Simulation summary

When Sc₄CoNi₃ (P4/mmm, #123) is calculated with PET-OMat-S (machine-learned potential), the shear modulus (Hill average) is 42.61 GPa, the Young's modulus (Hill average) is 112.8 GPa, the elastic constant C11 is 153.8 GPa, the elastic constant C12 is 80.81 GPa, the elastic constant C13 is 84.66 GPa and the elastic constant C33 is 153.9 GPa. We ran SOGGA11 on Te_S (next to 2 Sn and 1 Zr) in ordered Zr₀.₅Ti₀.₅SnS₄ (P2/m, #10) (substituted fraction x = 1/16) (remark: doubtful: it includes the strain energy of another functional's geometry) and found that its substitution energy is 0.50 eV. When Ca₂Nb₃O₈ (C2/m, #12) is calculated with r2SCAN+SOC, the density of states within about 0.4 eV of the Fermi level is 0.279 states/eV per atom. When the (101̄1) facet of Fe₂Sb₃ (R3̄c, #167) (film thickness 5.2 Å) is calculated with HISS (remark: doubtful: it includes the strain energy of another functional's geometry), the surface energy is -0.09 J/m2. When YCuSTe (P2₁/c, #14) is calculated with vdW-DF3-opt1, the formation energy is -1.27 eV/atom. When ordered Mg₀.₅Zn₀.₅InSiN₃ (P1, #1) is calculated with DFT-LDA, the mean electron effective mass is 0.27 m_e. When K_Sr in SrAgCu₂Sb₂ (P3̄m1, #164) (substituted fraction x = 1/4) is calculated with vdW-DF-cx, the density of states within about 0.4 eV of the Fermi level is 0.392 states/eV per atom. When IrNiO4 (P2/c) is calculated with HSE, the calculated band gap is 0.00 eV.